[rev-vdW-DF2] scission of surface-bound CCHO into surface-bound HCO and a carbon adatom on Ir(111): C···C distance in the TS, breaking bond = 2.00 Å, abs(ν_imag) at the TS, rigid slab = 302 cm^-1, net atomic Bader charges summed over the adsorbate in the transition state = -0.66 e, ZPE difference between transition state and initial state = -0.04 eV
[rev-vdW-DF2] dissociation step *CHCO → *CH + *CO on the (10-15) facet of Ru: C···C distance in the TS, breaking bond = 1.63 Å, abs(ν_imag) at the TS, rigid slab = 248 cm^-1, net atomic Bader charges summed over the adsorbate in the transition state = -0.66 e, ZPE difference between transition state and initial state = -0.04 eV
[rev-vdW-DF2] scission of surface-bound CCCCC into surface-bound CCCC and a carbon adatom on Mo(110): C···C distance in the TS, breaking bond = 1.94 Å, abs(ν_imag) at the TS, rigid slab = 436 cm^-1, net atomic Bader charges summed over the adsorbate in the transition state = -3.02 e, ZPE difference between transition state and initial state = -0.07 eV
[rev-vdW-DF2] dissociation step *CHCHC → *CHC + *CH on the (211) facet of Rh: C···C distance in the TS, breaking bond = 1.70 Å, abs(ν_imag) at the TS, rigid slab = 270 cm^-1, net atomic Bader charges summed over the adsorbate in the transition state = -0.65 e, ZPE difference between transition state and initial state = -0.08 eV